Calculated properties

Task: estimate the r2SCAN+rVV10 result for one adsorbed N atom on an Mo(211) substrate (remark: the slab's magnetism may be an artefact).
Answer: nearest Mo neighbor distance at the minimum-energy binding site 1.94 Å, height above the topmost atom of the clean surface at the most stable adsorption site 0.74 Å, Bader charge at the most stable site -1.28 e and unsigned Hirshfeld spin moment of the adatom in its ground-state adsorption site 0.00 μ_B

Q: What does r2SCAN + Landauer transport give for Co at the (221)[11̄0] Σ9 STGB of fcc Rh (solute in place of Rh, solute density per area 2.31 nm⁻²) (remark: this method missed its lab check on pure metals' clean boundaries; the functionals differ widely on the added resistance; what a magnetic solute adds depends strongly on the functional; may not be converged)?
A: The RA_doped − RA_clean is 0.040 fΩ m², the AR is 0.444 fΩ m², the average reflection probability R is 50.1 % and the Landauer conductance per unit area is 1.126 ×10¹⁵ S/m².

Task: estimate the r2SCAN + harmonic transition-state theory result for Br migration by the interstitial mechanism in WN (Pm-3m) (at rest Br takes a site of N and pushes that atom out) (remark: not checked against measurements; the lowest interstitial has a host atom off its site, which may take a high barrier to reach; in the undisturbed crystal it would dissolve less, bind to vacancies much more strongly and perhaps move faster; the small cell strains the interstitial, raising its energy; one saddle of the network is mostly a move of host atoms, with an assumed prefactor; a lower path may have been missed; most of the impurity would be trapped at vacancies, so a measured diffusivity would be lower).
Answer: log10 diffusivity (m²/s, T = 100 °C) -78.0, log10 diffusivity (m²/s, T = 400 °C) -46.9, log10 diffusivity (m²/s, T = 800 °C) -32.5, apparent activation energy of the diffusion coefficient at 400 °C 5.16 eV and log10 D_0 (D_0 in m²/s, T = 400 °C) -8.3

Q: What does rev-vdW-DF2 give for a single Mg adatom on clean TiC(100) (remark: the same calculation in r2SCAN+rVV10 missed its lab check on metal adatoms)?
A: The ΔE_ads from the free atom (negative = exothermic) is -0.862 eV.